La8MgCo2 [C2/m] was studied in DFT-r2SCAN, where its DOS at E<sub>F</sub> equals 0.95 per eV per atom.
Ba<sub>2</sub>Au<sub>6</sub>SnSi [R-3m, No. 166] was studied in DFT-r2SCAN, where its DOS at E<sub>F</sub> equals 0.36 per eV per atom.
Within DFT-r2SCAN, BaPd<sub>4</sub>CuSb<sub>2</sub> [R-3m, No. 166] is found to have a DOS at E<sub>F</sub> of 0.60 per eV per atom.
Within DFT-r2SCAN, Mg3Hg [R32] is found to have a DOS at E<sub>F</sub> of 0.37 per eV per atom.
Y<sub>3</sub>IrCu<sub>3</sub> [C2/m, No. 12] was studied in DFT-r2SCAN, where its DOS at E<sub>F</sub> equals 0.59 per eV per atom.
Mn11Pd21 [P4/mmm] was studied in DFT-r2SCAN, where its DOS at E<sub>F</sub> equals 0.45 per eV per atom.
La<sub>4</sub>Ag<sub>2</sub>Au<sub>5</sub> [P2/m, No. 10] was studied in DFT-r2SCAN, where its DOS at E<sub>F</sub> equals 0.67 per eV per atom.
Sr4Cu2Zn3 [C2/m] was studied in DFT-r2SCAN, where its DOS at E<sub>F</sub> equals 0.55 per eV per atom.
Mn2Au6In [C2/m] was studied in DFT-r2SCAN, where its DOS at E<sub>F</sub> equals 0.36 per eV per atom.
Sc<sub>2</sub>Ni<sub>3</sub>P<sub>4</sub> [P-4m2, No. 115] was studied in DFT-r2SCAN, where its DOS at E<sub>F</sub> equals 0.31 per eV per atom.
Within r2SCAN+U, Rb<sub>2</sub>Pu<sub>2</sub>Br<sub>7</sub> [Cmmm, No. 65] is found to have a DOS at E<sub>F</sub> of 0.80 per eV per atom.
MoRuP [P-62m] was studied in DFT-r2SCAN, where its DOS at E<sub>F</sub> equals 0.63 per eV per atom.